Calculated properties

According to rev-vdW-DF2, orthorhombic tin(II) sulfide [Imm2] has a first-shell Sn bond distance (max.) of 2.918 Å.

At the PBEsol+DMFT level, orthorhombic NbCo₅PtAl [Amm2] shows a largest lasting magnetic moment of any d shell in the paramagnetic regime of 0.409 μ_B, a largest unscreened (instantaneous) d-shell local moment of 1.727 μ_B and a quasiparticle mass enhancement of 1.627.

According to PET-MAD-S 1.6 (machine-learned potential), cubic K₂TaBr₆ [Fm3̄m] (-0.75% (001) biaxial strain) has a total energy per atom referenced to zero strain of 0.252 meV per atom and a mean in-plane stress (negative in compression) of -0.166 GPa.

According to HSE06 hybrid DFT, monoclinic BaAs₂O₆ [C2/c] (ε_[001] = -1.5%, uniaxial) has a lattice parameter a of 7.359 Å, a b-axis lattice constant of 17.91 Å, a lattice parameter c of 4.927 Å, a calculated density of 4.975 g/cm3, a mean nearest-neighbour (NN) spacing of 1.847 Å and a minimum distance from O to its nearest neighbors of 1.650 Å.